{"formula": "LiPd6Pb", "sg": "Fm-3m, no. 225", "case": "(111) slab, slab: large", "xc": "the study of adsorption in BEEF-vdW (on RPBE's structures)", "BEEF-vdW ensemble uncertainty in the C adsorption energy [eV]": 0.41, "BEEF-vdW ensemble standard deviation of the CH3 adsorption energy [eV]": 0.19, "BEEF-vdW ensemble uncertainty in the adsorption energy difference between C and CH3 [eV]": 0.39}